With r2SCAN meta-GGA, we obtain for orthorhombic TiSi₂ (titanium disilicide) [Fddd] (C54 structure, axes b < a < c, in biaxial tension in (100), equal strains in the plane, free along its normal) a volumetric strain under a biaxial strain of 0.8% of 1.5 %, a volumetric strain under a biaxial strain of 2% of 3.8 %, a volumetric strain under a biaxial strain of 4% of 7.6 %, a volumetric strain under a biaxial strain of 6% of 11.5 % and a volumetric strain under a biaxial strain of 8% of 15.3 %.
Calculations on an isolated neutral Ge–Zr atom pair (state: lowest found, energy reference: free atoms) with scalar-relativistic PBE0 (remark: not checked against measurements) yield an E_int at R = 1.3 Å of 41.36 eV, an E_int at R = 1.4 Å of 26.54 eV, an E_int at R = 1.5 Å of 16.76 eV, an E_int at R = 1.6 Å of 10.23 eV, an E_int at R = 1.8 Å of 2.356 eV and an E_int at R = 2 Å of -1.027 eV.